Calculated properties

Sc6Ni5Ge (space group Cmmm)
functional: r²SCAN
Sc 3d PDOS per atom integrated over occupied states: 1.9
scandium 3d band centre (filled states only, Fermi level at zero): -2.16 eV
Ni 3d PDOS per atom integrated over occupied states: 8.9
nickel 3d band centre (filled states only, Fermi level at zero): -1.99 eV
Ge 4s PDOS per atom integrated over occupied states: 1.4
germanium 4s band centre (filled states only, Fermi level at zero): -9.08 eV

rhombohedral Tl2RbAsBr6 (space group No. 148)
functional: r2SCAN+rVV10
EFG V_zz (Rb): 3.48 ×10²¹ V/m²
EFG asymmetry (Rb): 0.00
magnitude of the Rb quadrupole coupling constant: 11.2 MHz
highest Rb NQR frequency: 5.61 MHz
EFG V_zz (Tl): 1.17 ×10²¹ V/m²
EFG asymmetry (Tl): 0.00

RbTlTe2Se4 (space group I-42m)
functional: r2SCAN+rVV10
DOS at the Fermi level (SOC included): 0.26 per eV per atom

orthorhombic YOS (space group No. 64)
functional: r2SCAN shifted to the HSE06 gap
refractive index along the a axis at 589 nm: 2.15
refractive index for 589 nm light polarised parallel to the b-axis: 2.51
real part of the refractive index for E ∥ c at 589 nm: 2.52

tetragonal In2Pt2La (space group No. 139)
functional: r²SCAN
magnitude of the In quadrupole coupling constant: 87.0 MHz
highest In NQR frequency: 14.5 MHz

monoclinic Al2Cu4Sr3 (space group No. 12)
functional: r²SCAN
stiffness matrix element C46: 7.9 GPa

monoclinic Cu3CrP4O16 (space group No. 6)
functional: r2SCAN+U
θ_CW: 83 K

monoclinic Ba5GeO4Br6 (space group No. 15)
functional: r2SCAN+rVV10
shortest Ge–O bond length: 1.76 Å
shortest Ba–O bond length: 2.60 Å
shortest Ba–Br bond length: 3.16 Å

tetragonal LuCaLi2F8 (space group No. 82)
functional: HSE
calculated energy gap for one spin direction: 10.61 eV

trigonal RhLiS2 (space group No. 164)
functional: r2SCAN with spin–orbit coupling
valence-band spin splitting: 0.00 meV
k-linear spin-splitting coefficient of the valence band: 0.00 eV Å
energy separation of the spin-split conduction bands: 0.00 meV
conduction-band spin-splitting coefficient α: 0.00 eV Å

monoclinic Ga4Ru2Y3 (space group No. 12)
functional: r²SCAN
bulk modulus: 94 GPa

Sr2Rh4AuSn3 (space group P-4m2)
functional: r²SCAN
imaginary part of the interband dielectric function at 0.5 eV: 78
imaginary part of the interband dielectric function at 0.75 eV: 46
imaginary part of the interband dielectric function at 1 eV: 36
imaginary part of the interband dielectric function at 1.25 eV: 27
imaginary part of the interband dielectric function at 1.5 eV: 22
imaginary part of the interband dielectric function at 2 eV: 15